Computed values

With HSE, we obtain for K₆Hg₃O (C2/m, #12) a density of states within about 0.2 eV of the Fermi level of 0.430 states/eV per atom.
With OFR2, we obtain for AgCu (Pm-3m) (on the lattice of PdCu) a density of states within about 0.2 eV of the Fermi level of 0.285 states/eV per atom.
Calculations on TaFeIr₂ (I4̄m2, #119) with GGA-PBEsol (remark: not the ground state) yield a density of states within about 0.2 eV of the Fermi level of 0.928 states/eV per atom, a mean Fermi velocity of 3.123 10⁵ m/s, a spin polarisation near the Fermi level of -16.78 %, a shear modulus (Hill average) of 163.0 GPa, a Young's modulus (Hill average) of 411.0 GPa and an elastic constant C11 of 464.2 GPa.
Calculations on TiNiCuAl (F-43m) with SCAN+rVV10 yield a density of states within about 0.2 eV of the Fermi level of 0.476 states/eV per atom and a mean Fermi velocity of 3.468 10⁵ m/s.
With vdW-DF, we obtain for Ca2ZrFeO6 (Fm-3m) (on the lattice of Ba2ZrFeO6) a density of states within about 0.2 eV of the Fermi level of 0.474 states/eV per atom, a spin polarisation near the Fermi level of -23.11 % and a largest spin moment on one atom of 2.730 μB.
Calculations on Nb₂Cu (P4/nmm, #129) (cell parameters taken from Nb₂Au) with HSE yield a density of states within about 0.2 eV of the Fermi level of 0.592 states/eV per atom.
Calculations on RbNaTl2Si2 (P4mm) with r²SCAN (remark: doubtful) yield a density of states within about 0.2 eV of the Fermi level of 0.227 states/eV per atom.
With HSE, we obtain for FeCr2S4 (C2/m) a density of states within about 0.2 eV of the Fermi level of 0.223 states/eV per atom.
With r²SCAN+D3(BJ), we obtain for Ba₂IrCu (R3m, #160) (external pressure of 1 GPa) a density of states within about 0.2 eV of the Fermi level of 0.421 states/eV per atom and a mean Fermi velocity of 2.916 10⁵ m/s.
With GGA-PBEsol, we obtain for Zr₅Hg (P4/mmm, #123) (cell parameters taken from Zr₅Zn) a density of states within about 0.2 eV of the Fermi level of 1.111 states/eV per atom.
With vdW-DF-C09, we obtain for TiMoS₂Te₂ (P6̄m2, #187) a density of states within about 0.2 eV of the Fermi level of 0.639 states/eV per atom and a largest spin moment on one atom of 0.000 μB.
Calculations on VPd₅ (Cmmm, #65) with r²SCAN yield a density of states within about 0.2 eV of the Fermi level of 0.975 states/eV per atom, a spin polarisation near the Fermi level of 49.23 % and a largest spin moment on one atom of 1.646 μB.
Calculations on CaVPt₂Sn (I4̄m2, #119) with HSE yield a density of states within about 0.2 eV of the Fermi level of 0.405 states/eV per atom.
Calculations on CaTiPt₂Sn (I4̄m2, #119) with vdW-DF3-opt2 yield a density of states within about 0.2 eV of the Fermi level of 0.750 states/eV per atom.
With r²SCAN, we obtain for TaSb₂ (P4/nmm, #129) a density of states within about 0.2 eV of the Fermi level of 0.552 states/eV per atom, a Drude plasma energy (mean over directions) of 3.676 eV, a Drude plasma energy (in the basal plane) of 4.183 eV, a Drude plasma energy (along c) of 2.354 eV, a resistivity times mean free path, ρλ (mean over directions) of 18.04 10⁻¹⁶ Ω m² and a resistivity times mean free path, ρλ (in the basal plane) of 15.02 10⁻¹⁶ Ω m².
Calculations on SbCu (P6₃/mmc, #194) with GGA-PBEsol yield a density of states within about 0.2 eV of the Fermi level of 0.424 states/eV per atom, a mean Fermi velocity of 7.926 10⁵ m/s, a Drude plasma energy (mean over directions) of 7.727 eV, a Drude plasma energy (in the basal plane) of 7.606 eV, a Drude plasma energy (along c) of 7.963 eV and a resistivity times mean free path, ρλ (mean over directions) of 8.525 10⁻¹⁶ Ω m².
With LDA, we obtain for Zr₂TiSe₃Te₃ (P3m1, #156) a density of states within about 0.2 eV of the Fermi level of 0.316 states/eV per atom.
With WC, we obtain for Ca₆Al₂C (C2/m, #12) a density of states within about 0.2 eV of the Fermi level of 1.170 states/eV per atom.
Calculations on NbHfTaC3 (Imm2) (on the lattice of VHfTaC3) with HSEsol yield a density of states within about 0.2 eV of the Fermi level of 0.224 states/eV per atom.
With optB88-vdW, we obtain for BaRh₃B₂ (P6/mmm, #191) ((0001) in-plane biaxial strain of -1%) a density of states within about 0.2 eV of the Fermi level of 0.373 states/eV per atom, an energy relative to the unstrained cell of 3.456 meV/atom and a mean in-plane stress, positive in tension of -3.788 GPa.
With r²SCAN, we obtain for CrB-type CaSi (Cmcm) (-1% uniaxial strain along [100]) a density of states within about 0.2 eV of the Fermi level of 0.386 states/eV per atom, a mean Fermi velocity of 3.894 10⁵ m/s, a Drude plasma energy (mean over directions) of 2.799 eV, a resistivity times mean free path, ρλ (mean over directions) of 30.20 10⁻¹⁶ Ω m², an energy relative to the unstrained cell of 0.677 meV/atom and a uniaxial stress, positive in tension of -0.908 GPa.
Calculations on KSrTi₂O₆ (P4/mmm, #123) with r²SCAN yield a density of states within about 0.2 eV of the Fermi level of 0.448 states/eV per atom.
With AM05, we obtain for AgAl (P4/mmm) a density of states within about 0.2 eV of the Fermi level of 0.359 states/eV per atom, a mean Fermi velocity of 9.849 10⁵ m/s, a Drude plasma energy (mean over directions) of 8.296 eV, a Drude plasma energy (in the basal plane) of 8.257 eV, a Drude plasma energy (along c) of 8.374 eV and a resistivity times mean free path, ρλ (mean over directions) of 8.245 10⁻¹⁶ Ω m².
With GGA-PBEsol, we obtain for Hf₂GaP (Cmcm, #63) a density of states within about 0.2 eV of the Fermi level of 0.383 states/eV per atom, a shear modulus (Hill average) of 61.96 GPa, a Young's modulus (Hill average) of 162.1 GPa, a Poisson's ratio (Hill average) of 0.308, a longitudinal speed of sound in a polycrystal of 4.579 km/s and a transverse speed of sound in a polycrystal of 2.410 km/s.